Calculated properties

Within HSE06, RuAuZn2 (P4/mmm) is found to have a calculated band gap of 0.00 eV.

Within rVV10, Au5IrCr2 (#139) is found to have a calculated band gap of 0.00 eV.

Within HISS+SOC, ZnMg2As2 (#156) is found to have a calculated band gap of 1.35 eV.

ZnTi2N (#194) (-1% biaxial strain in the (0001) plane) was studied in r2SCAN, where its calculated band gap equals 0.00 eV.

Within DD-r2SCANH, HgNa4Sb2 (#166) is found to have a calculated band gap of 1.59 eV.

In4GaP4As (Imm2) was studied in HSE12s, where its calculated band gap equals 1.27 eV.

ScNaO2 (#166) (at 12 GPa) was studied in HISS, where its calculated band gap equals 0.00 eV.

Within mTASK, Mo2Ti2Se5Te3 (#156) (remark: doubtful: the gap is so narrow that the bands may be crossed or inverted) is found to have a calculated band gap of 0.13 eV.

MgCdZn5Se7 (R3m) was studied in r2SCAN+D3(BJ), where its calculated band gap equals 1.69 eV.

Li2NaAs (#225) (on the lattice of NaLi2Sb) was studied in MS2, where its calculated band gap equals 1.26 eV.

Sc2CSe (#194) was studied in PBEsol, where its calculated band gap equals 0.00 eV.

ZnMg3O4 (#187) (+1% uniaxial strain along [11-20]) was studied in r2SCANh, where its calculated band gap equals 3.87 eV.